Simulation summary

Crystal  System  Functional  Remark  Result
La–Hf pair (neutral atoms, isolated)  lowest-energy state found, with respect to the isolated atoms  scalar-relativistic r2SCAN  not checked against measurements; r2SCAN's free La atom has a configuration that isn't the lowest in CCSD(T); lacks spin-orbit coupling, which matters here  interaction potential at an internuclear distance of 1.1 Å 190.6 eV; interaction potential at an internuclear distance of 1.2 Å 123.2 eV; interaction potential at an internuclear distance of 1.3 Å 80.37 eV; interaction potential at an internuclear distance of 1.4 Å 52.02 eV; interaction potential at an internuclear distance of 1.5 Å 33.61 eV; interaction potential at an internuclear distance of 1.6 Å 21.19 eV
W–Re pair (neutral atoms, isolated)  lowest-energy state found, with respect to the isolated atoms  scalar-relativistic Hartree-Fock  not checked against measurements; lacks spin-orbit coupling, which matters here  interaction potential at an internuclear distance of 1.8 Å 6.280 eV; interaction potential at an internuclear distance of 2 Å 2.767 eV